At the r2SCAN+U level, Ni3Fe6TeO15 (R3c, #161) shows a cell volume per atom of 10.3 A^3/atom.
At the r2SCAN level, InBS3 (P-1, #2) shows a mass per unit volume of 3.68 g cm⁻³, a ΔE vs. competing phases of 38 meV atom⁻¹ and a cohesive energy per atom of 4.09 eV/atom.
At the r2SCAN level, HfSn3 (Pmma, #51) shows a mass per unit volume of 8.59 g cm⁻³, a ΔE vs. competing phases of 37 meV atom⁻¹, a cohesive energy per atom of 4.20 eV/atom and a DOS at the Fermi level of 0.31 per eV per atom.
At the HSE06 level, YFe5O8 (F-43m) shows a calculated E_gap of 0.00 eV.
According to r2SCAN+rVV10, ZrC2N4 (P21/c, #14) has a mass per unit volume of 4.26 g cm⁻³, a ΔE vs. competing phases of 24 meV atom⁻¹ and a cohesive energy per atom of 6.45 eV/atom.
According to r2SCAN, Fe2Pd3Ge3 (P63/mcm) has an elastic shear modulus of 54 GPa and a modulus of elasticity of 142 GPa.
According to r2SCAN, Ta2CuB2 (P4/mbm, #127) has a total magnetic moment per atom of 0.00 μ_B/atom.
At the r2SCAN+rVV10 level, HfCo2Bi (P63/mmc, #194) shows a mass per unit volume of 12.67 g cm⁻³, a ΔE vs. competing phases of 189 meV atom⁻¹, a cohesive energy per atom of 4.87 eV/atom and a DOS at the Fermi level of 0.40 per eV per atom.
According to derived from diffusion Monte Carlo on cohesion (with LDA's fixed nodes) and from the RPA on formation and cohesion (on r2SCAN's orbitals), B2S2O9 (C2, #5) has a cohesive-energy deficit in the random-phase approximation (RPA) of 0.31 eV/atom.
According to r2SCAN, Ti3TaFe4Sb4 (P-43m, #215) has an incompressibility of 117 GPa.
According to r2SCAN+rVV10, Be2(NO3)3F (C2, #5) has a total magnetic moment per atom of 0.00 μ_B/atom.
At the r2SCAN level, Be3P2 (P63mc, #186) shows a formation energy of -0.29 eV/atom.
According to r2SCAN+rVV10, Mg10MnBi6Te2 (P3m1, #156) has a maximum local magnetic moment of 4.38 Bohr magnetons, a magnetization of 0.00 T, an unsigned degree of spin polarisation at EF of 0.00 % and a lowest energy among non-FM spin configurations, referenced to FM of -57 meV per magnetic atom.
At the r2SCAN level, Ag2OF (P21/c) shows a mass per unit volume of 7.42 g cm⁻³, a ΔE vs. competing phases of 16 meV atom⁻¹ and a cohesive energy per atom of 3.01 eV/atom.
At the r2SCAN+rVV10 level, K2P7I11 (P1, #1) shows a formation energy of -0.32 eV/atom.
At the r2SCAN+U level, RbLiFe2O4 (P1, #1) shows a mass per unit volume of 3.71 g cm⁻³ and a ΔE vs. competing phases of 108 meV atom⁻¹.